Calculated properties

Compound, Case, Method, Remark, Arrhenius activation energy for desorption of the gaseous product at 400 °C [eV], "log₁₀ of the Arrhenius prefactor for desorption of the gaseous reaction product, in s⁻¹, at 400 °C", log10 of the rate coefficient for desorption of the gaseous product in s⁻¹ at 400 °C
amorphous SiO2 with 4.1 OH per nm², "reaction [C4H9O3P]H* + MoO2Cl2 → [C4H9O3P]MoO2Cl* + HCl at a full inhibitor layer of butylphosphonic acid (bound by BuPO3H2 + OH* → PC4H10O3* + H2O; 3.4 per nm²), less one molecule per cell,, 1.45 nm² cell, gas at 10 Pa", transition-state theory on r2SCAN+rVV10, not checked against measurements; a chelated product may be lower; one patch of a glass that a learned potential made; the slab has a lower form; with estimated vibrations, 0.35, 15.1, 12.5